{"formula": "low-density amorphous InGaZnO4 (5.53 g/cm³)", "case": "O atom (neighbours Ga at 1.82 Å (which has 4 O), Zn at 1.95 Å (4 O), Ga at 1.96 Å (3 O); 3.04 Å from the defect) at an O vacancy (charge 0; the missing O was bonded to 1 In and 2 Ga; nearest metals Ga at 1.5 Å, In at 1.7 Å, Ga at 2.5 Å, Zn at 3.3 Å and In at 3.4 Å), 1 eV broadening, energy scale calibrated to ZnO's measured peak", "xc": "r2SCAN with a full core hole", "remark": "such values missed their lab check; a learned potential made the glass", "oxygen K-edge XAS onset (0.25 Mb cross-section threshold) [eV]": 532.14, "O K-edge XAS intensity-weighted average energy (IWAE, 528–548 eV) [eV]": 538.90, "photon energy of the 1st of 3 absorption maxima at the oxygen K edge [eV]": 535.5, "O K-edge absorption peak energy (2nd of 3 peaks) [eV]": 540.8, "photon energy at the 3rd of 3 O K-edge absorption maxima [eV]": 545.4}
{"formula": "amorphous InGaZnO_x (In/Ga/Zn molar ratio 4/2/3)", "case": "O atom (neighbours Ga at 1.93 Å (which has 3 O), Zn at 2.06 Å (5 O), In at 2.11 Å (6 O), In at 2.30 Å (6 O); 3.07 Å from the defect) at an O vacancy (charge 0; the missing O was bonded to 1 In, 1 Ga and 1 Zn; nearest metals Ga at 1.7 Å, Zn at 1.9 Å, In at 2.4 Å, Zn at 3.0 Å and Zn at 3.5 Å), 1 eV broadening, energy scale calibrated to ZnO's measured peak", "xc": "r2SCAN with half a core hole", "remark": "such values missed their lab check; a learned potential made the glass", "oxygen K-edge XAS onset (0.25 Mb cross-section threshold) [eV]": 531.87, "O K-edge XAS intensity-weighted average energy (IWAE, 528–548 eV) [eV]": 538.73, "photon energy of the 1st of 2 absorption maxima at the oxygen K edge [eV]": 533.7, "O K-edge absorption peak energy (2nd of 2 peaks) [eV]": 538.8}
{"formula": "amorphous Ga-Zn oxide (Ga:Zn = 1:2)", "case": "O atom (neighbours Ga at 1.84 Å (which has 4 O), Ga at 1.84 Å (4 O), Ga at 1.96 Å (5 O)), defect-free, quenched sample 4, 1 eV broadening, energy scale calibrated to ZnO's measured peak", "xc": "r2SCAN with half a core hole", "remark": "such values missed their lab check; a learned potential made the glass", "oxygen K-edge XAS onset (0.25 Mb cross-section threshold) [eV]": 532.60, "O K-edge XAS intensity-weighted average energy (IWAE, 528–548 eV) [eV]": 539.50, "photon energy of the 1st of 2 absorption maxima at the oxygen K edge [eV]": 534.7, "O K-edge absorption peak energy (2nd of 2 peaks) [eV]": 543.4}
{"formula": "a-InZnO (In:Zn = 1:1)", "case": "O atom (neighbours Zn at 2.05 Å (which has 4 O), In at 2.12 Å (6 O), In at 2.15 Å (5 O), In at 2.31 Å (7 O)), defect-free, quenched sample 7, 1 eV broadening, energy scale calibrated to ZnO's measured peak", "xc": "LAK with a full core hole on r2SCAN geometries", "remark": "such values missed their lab check; a learned potential made the glass", "oxygen K-edge XAS onset (0.25 Mb cross-section threshold) [eV]": 531.48, "O K-edge XAS intensity-weighted average energy (IWAE, 528–548 eV) [eV]": 538.40, "photon energy of the 1st of 3 absorption maxima at the oxygen K edge [eV]": 533.2, "O K-edge absorption peak energy (2nd of 3 peaks) [eV]": 536.4, "photon energy at the 3rd of 3 O K-edge absorption maxima [eV]": 546.5}
{"formula": "a-InZnO (In:Zn = 2:1)", "case": "mean spectrum of 8 random O atoms, defect-free, quenched sample 7, 1 eV broadening, energy scale calibrated to ZnO's measured peak", "xc": "LAK with a full core hole on r2SCAN geometries", "remark": "such values missed their lab check; a learned potential made the glass", "oxygen K-edge XAS onset (0.25 Mb cross-section threshold) [eV]": 531.44, "O K-edge XAS intensity-weighted average energy (IWAE, 528–548 eV) [eV]": 538.24, "photon energy of the 1st of 2 absorption maxima at the oxygen K edge [eV]": 533.4, "O K-edge absorption peak energy (2nd of 2 peaks) [eV]": 536.6}
{"formula": "amorphous InGaZnO_x (In/Ga/Zn molar ratio 3/2/1)", "case": "O atom (neighbours Zn at 1.99 Å (which has 4 O), In at 2.16 Å (5 O), In at 2.17 Å (6 O), In at 2.46 Å (3 O); 2.4 Å from the defect) at an O vacancy (charge 0; the missing O was bonded to 3 In and 1 Ga; nearest metals In at 1.4 Å, Ga at 2.1 Å, In at 2.3 Å, In at 2.6 Å and Zn at 3.3 Å), 1 eV broadening, energy scale calibrated to ZnO's measured peak", "xc": "r2SCAN with a full core hole", "remark": "such values missed their lab check; a learned potential made the glass; it may ionize in a larger cell", "oxygen K-edge XAS onset (0.25 Mb cross-section threshold) [eV]": 531.31, "O K-edge XAS intensity-weighted average energy (IWAE, 528–548 eV) [eV]": 538.04, "E_peak of the O K-edge absorption (single peak) [eV]": 533.5}
{"formula": "a-GaZnO (Ga:Zn = 5:1)", "case": "O atom (of a hydroxyl; neighbours Ga at 2.08 Å (which has 5 O), Ga at 2.10 Å (5 O), Ga at 2.14 Å (5 O); H at 0.970 Å; 0.97 Å from the defect) at interstitial H (charge +1; as a hydroxyl; nearest metals Ga at 2.5 Å, Ga at 2.5 Å, Zn at 2.5 Å, Zn at 2.5 Å and Ga at 2.6 Å), 1 eV broadening, energy scale calibrated to ZnO's measured peak", "xc": "r2SCAN with half a core hole", "remark": "such values missed their lab check; a learned potential made the glass; includes a lasting rearrangement of the glass", "oxygen K-edge XAS onset (0.25 Mb cross-section threshold) [eV]": 534.46, "O K-edge XAS intensity-weighted average energy (IWAE, 528–548 eV) [eV]": 540.41, "photon energy of the 1st of 3 absorption maxima at the oxygen K edge [eV]": 536.9, "O K-edge absorption peak energy (2nd of 3 peaks) [eV]": 540.9, "photon energy at the 3rd of 3 O K-edge absorption maxima [eV]": 546.1}
{"formula": "amorphous InGaZnO_x (In/Ga/Zn molar ratio 10/1/1)", "case": "O atom (neighbours Ga at 1.91 Å (which has 4 O), In at 2.11 Å (5 O), In at 2.26 Å (6 O), In at 2.30 Å (6 O)), defect-free, quenched sample 6, 1 eV broadening, energy scale calibrated to ZnO's measured peak", "xc": "r2SCAN with half a core hole", "remark": "such values missed their lab check; a learned potential made the glass", "oxygen K-edge XAS onset (0.25 Mb cross-section threshold) [eV]": 532.02, "O K-edge XAS intensity-weighted average energy (IWAE, 528–548 eV) [eV]": 538.61, "photon energy of the 1st of 2 absorption maxima at the oxygen K edge [eV]": 534.0, "O K-edge absorption peak energy (2nd of 2 peaks) [eV]": 537.7}
{"formula": "amorphous InGaZnO_x (In/Ga/Zn molar ratio 1/3/2)", "case": "O atom (neighbours Ga at 1.83 Å (which has 4 O), Ga at 1.89 Å (4 O), Zn at 2.18 Å (5 O), In at 2.50 Å (6 O); 3.86 Å from the defect) at an O vacancy (charge +2; the missing O was bonded to 3 Ga; nearest metals Ga at 1.9 Å, Ga at 2.1 Å, Ga at 2.4 Å, Ga at 3.3 Å and Ga at 3.3 Å), 1 eV broadening, energy scale calibrated to ZnO's measured peak", "xc": "r2SCAN with a full core hole", "remark": "such values missed their lab check; a learned potential made the glass; includes a lasting rearrangement of the glass", "oxygen K-edge XAS onset (0.25 Mb cross-section threshold) [eV]": 532.53, "O K-edge XAS intensity-weighted average energy (IWAE, 528–548 eV) [eV]": 538.34, "photon energy of the 1st of 3 absorption maxima at the oxygen K edge [eV]": 534.6, "O K-edge absorption peak energy (2nd of 3 peaks) [eV]": 537.4, "photon energy at the 3rd of 3 O K-edge absorption maxima [eV]": 540.6}
{"formula": "amorphous InGaZnO_x (In/Ga/Zn molar ratio 2/1/3)", "case": "O atom (neighbours Ga at 1.92 Å (which has 4 O), In at 2.19 Å (6 O), In at 2.21 Å (5 O), In at 2.43 Å (6 O); 2.69 Å from the defect) at an O vacancy (charge +2; the missing O was bonded to 3 In and 1 Zn; nearest metals In at 2.2 Å, Zn at 2.4 Å, In at 2.4 Å, In at 2.5 Å and Zn at 2.8 Å), 1 eV broadening, energy scale calibrated to ZnO's measured peak", "xc": "r2SCAN with half a core hole", "remark": "such values missed their lab check; a learned potential made the glass", "oxygen K-edge XAS onset (0.25 Mb cross-section threshold) [eV]": 531.83, "O K-edge XAS intensity-weighted average energy (IWAE, 528–548 eV) [eV]": 538.25, "photon energy of the 1st of 2 absorption maxima at the oxygen K edge [eV]": 534.3, "O K-edge absorption peak energy (2nd of 2 peaks) [eV]": 538.3}
{"formula": "amorphous InGaZnO_x (In/Ga/Zn molar ratio 3/1/2)", "case": "O atom (neighbours Zn at 2.04 Å (which has 4 O), In at 2.07 Å (6 O), In at 2.24 Å (5 O), In at 2.29 Å (5 O); 2.71 Å from the defect) at an O vacancy (charge 0; the missing O was bonded to 3 In; nearest metals In at 1.3 Å, In at 1.9 Å, In at 2.6 Å, In at 3.6 Å and Zn at 3.8 Å), 1 eV broadening, energy scale calibrated to ZnO's measured peak", "xc": "LAK with a full core hole on r2SCAN geometries", "remark": "such values missed their lab check; a learned potential made the glass", "oxygen K-edge XAS onset (0.25 Mb cross-section threshold) [eV]": 530.81, "O K-edge XAS intensity-weighted average energy (IWAE, 528–548 eV) [eV]": 538.47, "photon energy of the 1st of 3 absorption maxima at the oxygen K edge [eV]": 533.5, "O K-edge absorption peak energy (2nd of 3 peaks) [eV]": 537.9, "photon energy at the 3rd of 3 O K-edge absorption maxima [eV]": 546.4}
{"formula": "amorphous In-Ga-Zn oxide (In:Ga:Zn = 2:3:1)", "case": "O atom (neighbours Zn at 2.00 Å (which has 5 O), Zn at 2.02 Å (5 O), In at 2.14 Å (6 O), In at 2.21 Å (6 O)), defect-free, quenched sample 5, 1 eV broadening, energy scale calibrated to ZnO's measured peak", "xc": "r2SCAN with half a core hole", "remark": "such values missed their lab check; a learned potential made the glass", "oxygen K-edge XAS onset (0.25 Mb cross-section threshold) [eV]": 531.31, "O K-edge XAS intensity-weighted average energy (IWAE, 528–548 eV) [eV]": 538.60, "photon energy of the 1st of 4 absorption maxima at the oxygen K edge [eV]": 532.5, "O K-edge absorption peak energy (2nd of 4 peaks) [eV]": 538.1, "photon energy at the 3rd of 4 O K-edge absorption maxima [eV]": 541.0, "photon energy of the 4th of 4 absorption maxima at the oxygen K edge [eV]": 546.9}